Calculated properties

LAK on r2SCAN geometries predicts that a Zn atom (bonded to 4 O; 2.78 Å from the defect) at an O vacancy (charge +2; the missing O was bonded to 2 In and 2 Zn; nearest metals In at 2.1 Å, Zn at 2.4 Å, In at 2.6 Å, Zn at 2.8 Å and Zn at 2.8 Å) in amorphous In-Ga-Zn oxide (In:Ga:Zn = 5:1:3) (remark: such values missed their lab check; a learned potential made the glass; includes a lasting rearrangement of the glass) has a ⁶⁷Zn quadrupole coupling constant (C_Q) of 28.9 MHz.

r2SCAN gives an O atom (bonded to 1 In, 1 Ga and 2 Zn; 3.22 Å from the defect) at interstitial H (charge +1; as a hydroxyl; nearest metals Zn at 2.4 Å, Zn at 2.5 Å, Zn at 2.5 Å, In at 2.6 Å and In at 3.0 Å) in amorphous In-Ga-Zn oxide (In:Ga:Zn = 2:1:2) (remark: not checked against measurements; a learned potential made the glass; includes a lasting rearrangement of the glass; without the cell's charged background, about 0.2 eV higher per unit of positive charge; with the core hole its sign may differ) an initial-state chemical shift of the O 1s binding energy from its mean in the defect-free film of 0.65 eV and an initial-state chemical shift of the O 1s XPS binding energy from the same atom's defect-free value of 0.16 eV.

HSE06 + transition-state theory with a kT/h prefactor predicts that a Ge dangling bond backed by two Si and one Ge near the interface of SiO₂ on relaxed Si₀.₂₅Ge₀.₇₅(001) (1.4 Å into the Si0.25Ge0.75 from interface 1, total charge +1, reaction: Ge-H → bare Ge + H in a nearby bond) (remark: one path at one site in one model; this method missed its lab check) has a log10 of the backward rate constant in s⁻¹, including ZPE correction, at 125 °C of 6.6 and a log10 of the backward rate constant in s⁻¹, including ZPE correction, at 400 °C of 9.4.

rev-vdW-DF2 predicts that Rh(hfac)(CO)2 adsorbed on Rh(211) precovered with 5.6 Al per nm² (1.78 nm² cell, hfac: hexafluoroacetylacetonate) (remark: it may split as it lands) has a minimum Rh(ads)-Rh(surf) bond distance of 2.70 Å, a minimum bond length from adsorbed-species carbon to surface rhodium of 1.94 Å, a minimum bond length from adsorbed-species oxygen to surface aluminum of 1.91 Å, a longest Rh-C bond length in the adsorbate of 2.22 Å, a longest C-O bond length in the adsorbate of 1.40 Å and a largest C-C bond length inside the adsorbate of 1.52 Å.